DFT results

PBEsol+U predicts that Ni2HfTiO6 (R3) has a largest on-site spin moment of 1.793 Bohr magnetons. HSE06 hybrid DFT gives the (110) surface of zinc-blende aluminum monophosphide (F-43m, no. 216) (5.8 Å film) an ionization potential of 6.07 eV. DFT (PBE) predicts that HfNbC<sub>2</sub> (Pmmn, no. 59) has a formation energy of -0.83 eV/atom. DFT (PBE) gives Ge substituting for As (next to 3 Al and 1 In) in In3AlP2As2 (R3m) (25% Ge) a cell length a of 4.213 Å, a cell parameter along the c axis of 41.53 Å, a mean dopant–neighbour distance over the 4 closest atoms of 2.594 Å and a relative change in mean atomic volume of 0.631 %. DFT-LDA predicts that the (11-20) surface of ordered CdS<sub>0.5</sub>Se<sub>0.5</sub> (R3m, no. 160) (8.6 Å film) has an ionization potential of 6.06 eV. DFT-LDA predicts that the (10-11) surface of Co<sub>6</sub>MoSi<sub>6</sub> (P6/mmm, no. 191) (11.0 Å film) (remark: doubtful: it includes the strain energy of another functional's geometry) has a surface energy of 2.73 J/m^2. rev-vdW-DF2 predicts that an antimony-on-tellurium substitution in InBTeF<sub>4</sub> (F-43m, no. 216) (1 in 4) (remark: doubtful: the average over energy may be far from the value at the Fermi level itself, and can even change the other way) has a density of states within about 0.4 eV of the Fermi energy of 0.276 states/eV per atom. vdW-DF-C09 predicts that the (110) surface of Rb3BrI2 (P4/mmm) (9.1 Å film) has an ionization potential of 4.71 eV.